First-principles data

1. ScAlN2(010) [wurtzite (10-10)] on an InSe(0001) [P63/mmc] substrate: r2SCAN+rVV10 ideal work of separation 0.58 J/m2, d_min (film–substrate) 3.08 angstrom, dipole-induced potential shift at the interface -0.59 eV